Crystal  Space group  Case  Theory  Remark  Result  experiment
orthorhombic TiZrGe2  Cmmm  -  PET-OMAD-S (machine-learned potential)  -  average volume per atom 17 A^3/atom  -
orthorhombic Zr2CaBaO6  Cmmm  -  HSEsol  -  calculated band-gap energy 4.6 eV  -
rhombohedral BiFeO3 (bismuth ferrite)  R3c  -  DFT (PBEsol)  not the ground state  average DOS within approximately ±0.2 eV of the Fermi level 0.586 states/eV per atom; spin polarization near EF -63.75 %; largest local spin magnetic moment μ_spin 2.595 μ_B; ΔE relative to C2/m -7.24 meV atom⁻¹  ordered moment = 3.8 μB (for Fe, approximate)
Ag5NiSn2  Pmm2  +0.8% uniaxial strain along [001]  PET-OMat-S (machine-learned potential)  -  average volume per atom 18 A^3/atom  -
hexagonal TaMo2NbS8  P-6m2  -  PBE+D3(BJ)  -  average volume per atom 18 A^3/atom  -
monoclinic MoW2GeSi5  Cm  +0.75% (001) biaxial strain  DFT (PBE)  doubtful  average DOS within approximately ±0.2 eV of the Fermi level 0.108 states/eV per atom  -
tetragonal Sr2NaSiI  P4mm  [100]–[001] shear strain: +4.5%  DFT (PBEsol)  -  lowest Γ-point phonon frequency excluding acoustic modes (imaginary reported as negative) 41.25 1/cm  -
orthorhombic Hf2CSi  Pmmn  under 3 GPa  DFT (PBE)  -  average volume per atom 16 A^3/atom  -
TiTaO4  I-4m2  +1% uniaxial strain along [100]  revPBE  -  average DOS within approximately ±0.2 eV of the Fermi level 0.642 states/eV per atom; spin polarization near EF 88.76 %; largest local spin magnetic moment μ_spin 0.687 μ_B  -
trigonal AlGaAs2  P3m1  -  HSE06@PBE  -  calculated lowest direct band-gap energy E_dir 1.564 eV  -
cubic IrSi2  Fm-3m  [001] axis strained uniaxially by +2.4%  DFT (PBEsol)  -  average volume per atom 15 A^3/atom  -
ZrCu  Pm-3m  -1.5% biaxial strain in the (001) plane  PBE+SOC  -  calculated band-gap energy 0.0 eV  -
trigonal Fe2NaO3  P-3m1  [1-100] axis strained uniaxially by -0.75%  DFT (PBE)  not the ground state; doubtful  average DOS within approximately ±0.2 eV of the Fermi level 0.352 states/eV per atom; spin polarization near EF -97.10 %  -
orthorhombic W2GeSiO8  Pmmm  [001]–[100] shear strain: +2.25%  rev-vdW-DF2  -  average DOS within approximately ±0.4 eV of the Fermi level 0.317 states/eV per atom; E_strain 2.167 meV atom⁻¹; shear stress 3.027 GPa  -
rock-salt GaAs  Fm-3m  -  SevenNet-0 (machine-learned potential)  -  shear modulus (VRH average) 31.21 GPa; VRH Young's modulus 81.58 GPa; energy relative to zinc blende 259.1 meV atom⁻¹; Hill-averaged Poisson ratio 0.307; longitudinal sound velocity vl (polycrystalline) 4.233 km/s; transverse acoustic velocity vT in polycrystalline form 2.235 km/s  GaAs (F-43m): Young's modulus = 118 GPa, Poisson's ratio = 0.24, longitudinal speed of sound = 5.24 km/s, transverse speed of sound = 3.35 km/s (single crystal, 300 K, piezoelectrically active shear mode); GaAs (phase not stated): shear modulus = 46.6 GPa (isotropic average)
Ru (ruthenium)  -  -  GFN1-xTB (tight binding)  without LO-TO splitting  highest phonon wavenumber at q = 0 (without LO–TO splitting) 199 1/cm  -